Calculated properties

B6GaO18Sr6Y in R-3; r²SCAN; compression modulus 91 GPa
tritin octafluoride (Sn3F8) in P2_1/c; r2SCAN+rVV10; compression modulus 32 GPa
B16P16RhSi31 in C2; r²SCAN; compression modulus 126 GPa
Ge2Pr5Te2 in Cmce; r2SCAN+rVV10; compression modulus 52 GPa